First-principles data

Calculations on the etch step (*NH)(*O)2SiF + HCl(g) → (*NH)(*O)SiClF + *OH (HCl breaking the Si-O back bond; NH in place of one of the site's O neighbours) on OH-terminated SiO2(101) (α-cristobalite, single silanols, 4.9 OH nm⁻²) (in-plane cell area of 1.63 nm²) with HSE06-D3(BJ)//r²SCAN+rVV10 with a ωB97M-V cluster correction (remark: not checked against measurements) yield an adsorption energy before reaction (negative if bound) of -0.35 eV and a reaction energy (from the separated reactants to the product) of 0.84 eV.
With r²SCAN+rVV10, we obtain for the reaction N-SiH2(NHtBu)* + NH2 → N-SiH2(NH2)* + NHtBu (ligand's substitution by a radical; following N-H* + SiH2(NHtBu)2 → N-SiH2(NHtBu)* + tBuNH2; the grafted Si is bonded to one NH of the surface) on (0001) surface of β-Si3N4 covered by 6.0 NH2 and 6.0 NH per nm² (surface supercell of 1.50 nm²) (remark: not checked against measurements; the surface has already gained unpaired spins) an adsorption energy before reaction (negative if bound) of -0.40 eV.
With rev-vdW-DF2//r²SCAN+rVV10, we obtain for the etch step (*Ge)2(*GeI)GeI + H2O(g) → (*Ge)2(*GeI)Ge(OH) + HI(g) (H2O replacing I) on Ge(100)-2×1 with the dangling bond of every dimer atom saturated by one I (in-plane cell area of 1.28 nm²) (remark: not checked against measurements) an adsorption energy before reaction (negative if bound) of -0.26 eV, a reaction energy (from the separated reactants to the separated products) of 0.77 eV, a reaction energy (from the separated reactants to the adsorbed products, before desorption) of 0.41 eV and a desorption energy of the gaseous product of 0.35 eV.
With HSE06-D3(BJ)//r²SCAN+rVV10, we obtain for the reaction Si-H* + CoCp2 → Si-C5H5* + CoH(C5H5) (ligand's swap with surface hydrogen) on H-covered Si(100)-(2×1) at 1 ML (one H per dimer atom) (surface supercell of 1.18 nm²) (remark: not checked against measurements) an adsorption energy before reaction (negative if bound) of -0.60 eV, a reaction energy (from the separated reactants to the separated products) of 1.20 eV, a reaction energy (from the separated reactants to the separated products, at the best site found) of 1.11 eV, a reaction energy (from the separated reactants to the adsorbed products, before desorption) of 0.50 eV and a desorption energy of the gaseous product of 0.70 eV.